r2SCAN meta-GGA gives intermetallic Ti2TaRu (P4/mmm, No. 123) a real part of the dielectric constant at a wavelength of 633 nm of 6.0 and a dielectric loss factor ε″ at 633 nm wavelength of 24.
r2SCAN meta-GGA predicts that intermetallic YAu2Al3 (P6/mmm, No. 191) has a real part of the dielectric constant at a wavelength of 633 nm of -3.5 and a dielectric loss factor ε″ at 633 nm wavelength of 20.
r2SCAN meta-GGA predicts that Ti9W4Co (P63/mmc) has a real part of the dielectric constant at a wavelength of 633 nm of 1.5 and a dielectric loss factor ε″ at 633 nm wavelength of 27.
r2SCAN meta-GGA gives the zirconium manganese selenide Zr6MnSe2 (P-62m, No. 189) a real part of the dielectric constant at a wavelength of 633 nm of 0.79 and a dielectric loss factor ε″ at 633 nm wavelength of 25.
r2SCAN meta-GGA gives intermetallic AgAu6Zn2 (P-62m, No. 189) a real part of the dielectric constant at a wavelength of 633 nm of -13 and a dielectric loss factor ε″ at 633 nm wavelength of 8.7.
r2SCAN+rVV10 predicts that the barium silver antimonide BaAg3Sb2 (P-3m1, No. 164) has a real part of the dielectric constant at a wavelength of 633 nm of 9.1 and a dielectric loss factor ε″ at 633 nm wavelength of 8.4.
r2SCAN meta-GGA gives L12 FeNi3 (Pm-3m) a real part of the dielectric constant at a wavelength of 633 nm of -15 and a dielectric loss factor ε″ at 633 nm wavelength of 35.
r2SCAN meta-GGA predicts that Pt2ZrIn (Fm-3m) has a real part of the dielectric constant at a wavelength of 633 nm of 0.50 and a dielectric loss factor ε″ at 633 nm wavelength of 7.9.
r2SCAN meta-GGA predicts that the scandium tin sulfide Sc2SnS (R-3m, No. 166) has a real part of the dielectric constant at a wavelength of 633 nm of -3.8 and a dielectric loss factor ε″ at 633 nm wavelength of 17.
r2SCAN meta-GGA predicts that intermetallic NiCuAu6 (I4/mmm, No. 139) has a real part of the dielectric constant at a wavelength of 633 nm of -13 and a dielectric loss factor ε″ at 633 nm wavelength of 13.
r2SCAN meta-GGA predicts that intermetallic Pd3Pt2In (P21/m, No. 11) has a real part of the dielectric constant at a wavelength of 633 nm of -12 and a dielectric loss factor ε″ at 633 nm wavelength of 20.
r2SCAN meta-GGA gives intermetallic SrMgZn (P4/nmm, No. 129) a real part of the dielectric constant at a wavelength of 633 nm of -10 and a dielectric loss factor ε″ at 633 nm wavelength of 9.5.
r2SCAN meta-GGA predicts that CaY2ScAs4 (P2/m) has a real part of the dielectric constant at a wavelength of 633 nm of 3.3 and a dielectric loss factor ε″ at 633 nm wavelength of 7.7.
r2SCAN meta-GGA gives FeIr5Al6 (Cmmm) a real part of the dielectric constant at a wavelength of 633 nm of 3.6 and a dielectric loss factor ε″ at 633 nm wavelength of 15.
r2SCAN meta-GGA predicts that intermetallic La4RuAg2 (C2/m, No. 12) has a real part of the dielectric constant at a wavelength of 633 nm of -2.9 and a dielectric loss factor ε″ at 633 nm wavelength of 17.
r2SCAN meta-GGA gives intermetallic Co3ZnIn2 (P4/mmm, No. 123) a real part of the dielectric constant at a wavelength of 633 nm of 3.4 and a dielectric loss factor ε″ at 633 nm wavelength of 19.
r2SCAN meta-GGA predicts that Mg2AgAu4Zn (P4/mmm) has a real part of the dielectric constant at a wavelength of 633 nm of -20 and a dielectric loss factor ε″ at 633 nm wavelength of 15.
r2SCAN meta-GGA gives the manganese cobalt phosphide MnCoP (Pnma, No. 62) a real part of the dielectric constant at a wavelength of 633 nm of 5.5 and a dielectric loss factor ε″ at 633 nm wavelength of 22.
r2SCAN meta-GGA predicts that intermetallic Co3NiRh4 (I4/mmm, No. 139) has a real part of the dielectric constant at a wavelength of 633 nm of -13 and a dielectric loss factor ε″ at 633 nm wavelength of 29.
r2SCAN+rVV10 predicts that the indium telluride In3Te (Pmmn, No. 59) has a real part of the dielectric constant at a wavelength of 633 nm of -13 and a dielectric loss factor ε″ at 633 nm wavelength of 33.
r2SCAN+rVV10 predicts that the barium lanthanum sulfide BaLa5S6 (C2/m, No. 12) has a real part of the dielectric constant at a wavelength of 633 nm of -1.3 and a dielectric loss factor ε″ at 633 nm wavelength of 1.8.
r2SCAN meta-GGA gives intermetallic CrCo5Al4 (P4/mmm, No. 123) a real part of the dielectric constant at a wavelength of 633 nm of 6.3 and a dielectric loss factor ε″ at 633 nm wavelength of 18.
r2SCAN meta-GGA gives the scandium platinum silicide ScPtSi2 (Cmcm, No. 63) a real part of the dielectric constant at a wavelength of 633 nm of 1.6 and a dielectric loss factor ε″ at 633 nm wavelength of 15.
r2SCAN meta-GGA predicts that intermetallic Fe2Al (C2/m, No. 12) has a real part of the dielectric constant at a wavelength of 633 nm of -4.1 and a dielectric loss factor ε″ at 633 nm wavelength of 15.